crystal & symmetry & system & theory & result \\
\hline
Al3GaAs3Sb & Pmm2 & - & MACE-MPA-0 (machine-learned potential) & shear modulus (Hill average) 29.96 GPa; Young's modulus (Hill average) 78.18 GPa; Poisson's ratio (Hill average) 0.305; Vickers hardness (empirical estimate) 4.524 GPa; longitudinal speed of sound in a polycrystal 5.075 km/s; transverse speed of sound in a polycrystal 2.689 km/s \\
TiSiO4 & F-43m & - & SevenNet-0 (machine-learned potential) & shear modulus (Hill average) 24.45 GPa; Young's modulus (Hill average) 68.61 GPa; Poisson's ratio (Hill average) 0.403; longitudinal speed of sound in a polycrystal 9.002 km/s; transverse speed of sound in a polycrystal 3.631 km/s; elastic Debye temperature 444.6 K \\
L12 PdCu3 & Pm-3m & - & CHGNet 0.3.0 (machine-learned potential) & shear modulus (Hill average) 30.08 GPa; Young's modulus (Hill average) 84.28 GPa; elastic constant C11 161.4 GPa; elastic constant C12 132.1 GPa; elastic constant C44 48.52 GPa; Poisson's ratio (Hill average) 0.401 \\
Hg6SSe4Te & P3m1 & - & Stillinger-Weber (force field) & shear modulus (Hill average) 17.71 GPa; Young's modulus (Hill average) 47.64 GPa; elastic constant C11 75.20 GPa; elastic constant C12 39.08 GPa; elastic constant C13 37.34 GPa; elastic constant C33 82.18 GPa \\
ordered Hg0.5Zn0.5S & Cm & - & Stillinger-Weber (force field) & shear modulus (Hill average) 24.53 GPa; Young's modulus (Hill average) 66.61 GPa \\
W2GeSi3 & Cmmm & - & PET-OMAD-S (machine-learned potential) & shear modulus (Hill average) 161.0 GPa; Young's modulus (Hill average) 384.1 GPa \\
ordered In0.75Al0.25N & R3m & on the lattice of In3GaN4 & CHGNet 0.3.0 (machine-learned potential) & shear modulus (Hill average) 26.65 GPa; Young's modulus (Hill average) 74.21 GPa; elastic constant C11 152.4 GPa; elastic constant C12 90.47 GPa; elastic constant C13 87.74 GPa; elastic constant C33 209.2 GPa \\
In2CdGeO6 & P-6m2 & - & MACE-MPA-0 (machine-learned potential) & shear modulus (Hill average) 27.47 GPa; Young's modulus (Hill average) 74.05 GPa; elastic constant C11 188.0 GPa; elastic constant C12 152.1 GPa; elastic constant C13 44.70 GPa; elastic constant C33 62.09 GPa \\